Calculated properties

r2SCAN+rVV10 predicts that CaCO3(0001) grown on BAs(110) has a work of separation W_sep of 0.92 J/m2, a minimum distance across the interface d_min of 1.50 Å and an interface dipole (ID) of -1.66 eV.
r2SCAN+rVV10 predicts that BaTiF6(10-10) grown on Lu2O3(100) has a work of separation W_sep of 1.22 J/m2, a minimum distance across the interface d_min of 1.70 Å and an interface dipole (ID) of -0.64 eV.
DFT (r2SCAN) predicts that ScPd deposited on GaN(0001) has a specific interfacial energy of 0.72 J/m2.
HSE06 + spin-orbit coupling predicts that Hg0.0625Cd0.9375S/Hg0.375Mg0.625S0.8125Te0.1875 on Hg0.0625Cd0.9375S(001) has a band offset CBM(Hg0.375Mg0.625S0.8125Te0.1875) − CBM(Hg0.0625Cd0.9375S) of 0.221 eV, a band offset VBM(Hg0.0625Cd0.9375S) − VBM(Hg0.375Mg0.625S0.8125Te0.1875) of -0.379 eV, a calculated band gap of Hg0.0625Cd0.9375S of 1.976 eV and a calculated band gap of Hg0.375Mg0.625S0.8125Te0.1875 of 1.818 eV.
r2SCAN+rVV10 gives Sr(111)/TiAl-terminated Ti3AlC(001) a work of separation W_sep of 1.40 J/m2, a work of adhesion (limited to the metal's work of cohesion) of 0.86 J/m2, a θc of 0 ° and a vertical distance across the interface of 2.91 Å.
a dielectric-dependent hybrid + spin-orbit coupling gives the LaLu0.75Al0.25O3/LaY0.5Al0.5O3 interface, strained to LaY0.5Al0.5O3 (001) a band offset VBM(LaAl0.25Lu0.75O3) − VBM(LaAl0.5Y0.5O3) of 0.516 eV, a calculated band gap of LaLu0.75Al0.25O3 of 6.368 eV and a calculated band gap of LaY0.5Al0.5O3 of 6.715 eV.
r2SCAN+rVV10 predicts that tetragonal GeO2(110) grown on InGaP2(100) [zincblende (110)] has a work of separation W_sep of 0.76 J/m2, a minimum distance across the interface d_min of 1.69 Å and an interface dipole (ID) of 2.03 eV.
r2SCAN+rVV10 with HSE06 band edges predicts that the LaRhO3(110)/YTaO4(001) interface has a band offset VBM(LaRhO3) − VBM(YTaO4) of 2.41 eV and a band offset CBM(LaRhO3) − CBM(YTaO4) of -1.08 eV.
DFT (r2SCAN) gives Ni2In deposited on O-terminated diamond(111) a specific interfacial energy of -2.05 J/m2.
r2SCAN+rVV10 with HSE06 band edges predicts that a NiAl(110) contact on MnO(100) (remark: this method failed a lab check: a barrier's change between two metals on one substrate) has a Schottky barrier height for electrons of 1.37 eV and a Schottky barrier height for holes of 1.64 eV.
r2SCAN+rVV10 with HSE06 band edges gives a WTeS/PdSe2 heterobilayer a band offset CBM(WTeS) − CBM(PdSe2) of -0.656 eV.
r2SCAN+rVV10 predicts that Pm-3m LaZn(110) on R-3c LaAlO3(11-20) has a minimum distance across the interface d_min of 2.31 Å and an interface dipole (ID) of 0.22 eV.
r2SCAN+rVV10 predicts that Cu3PSe4(010) grown on Rb2Se3(110) has a work of separation W_sep of 0.41 J/m2, a minimum distance across the interface d_min of 2.38 Å and an interface dipole (ID) of 1.33 eV.
DFT (r2SCAN) gives the a-SiO2/1L WS2 insulator-semiconductor interface (remark: a learned potential made the glass; this method failed its lab check) a ρ (insulator) of 2.308 g cm⁻³ and a high-frequency dielectric constant of the insulator of 2.179.
DFT (r2SCAN) gives Ag3In on Ge(111) a specific interfacial energy of 0.59 J/m2.
r2SCAN+rVV10 predicts that AcH2(110) grown on Ca2SnO4(010) has a minimum distance across the interface d_min of 1.96 Å and an interface dipole (ID) of -2.51 eV.
r2SCAN+rVV10 predicts that PrHg(100) grown on tetragonal GeO2(100) has a minimum distance across the interface d_min of 2.30 Å and an interface dipole (ID) of -2.66 eV.
HSE06 + spin-orbit coupling predicts that the Ge0.40625Si0.59375/Ge0.25Si0.75 interface, strained to Ge0.25Si0.75 (001) has a band offset CBM(Si0.75Ge0.25) − CBM(Si0.59375Ge0.40625) of -0.094 eV, a band offset VBM(Si0.59375Ge0.40625) − VBM(Si0.75Ge0.25) of 0.162 eV, a calculated band gap of Ge0.40625Si0.59375 of 0.951 eV and a calculated band gap of Ge0.25Si0.75 of 1.020 eV.
r2SCAN+rVV10 predicts that YScO3(110) grown on TiAl(101) (remark: this method missed its lab check) has a film's through-thickness static dielectric constant κ of 24.1.
r2SCAN+rVV10 with HSE06 band edges predicts that the GaAs(110)/TiS3(001) interface has a band offset VBM(GaAs) − VBM(TiS3) of 0.63 eV and a band offset CBM(GaAs) − CBM(TiS3) of 0.85 eV.
r2SCAN+rVV10 predicts that I4/mmm Ba2SnO4(001) on Fm-3m GeTe(100) has a work of separation W_sep of 0.59 J/m2, a minimum distance across the interface d_min of 2.06 Å and an interface dipole (ID) of -3.76 eV.
r2SCAN+rVV10 with HSE06 band edges gives Pm-3m CoAl(110) on P42/mcm AgTaF6(102) (remark: this method failed a lab check: a barrier's change between two metals on one substrate) a Schottky barrier height for electrons of 2.25 eV and a Schottky barrier height for holes of 2.95 eV.
DFT (r2SCAN) gives Ta2Si on Si(001), with segregated Al a specific interfacial energy of 1.41 J/m2.
r2SCAN+rVV10 with HSE06 band edges predicts that the OsP2(101)/LaSeF(10-10) interface has a band offset VBM(OsP2) − VBM(LaSeF) of 0.49 eV and a band offset CBM(OsP2) − CBM(LaSeF) of -0.58 eV.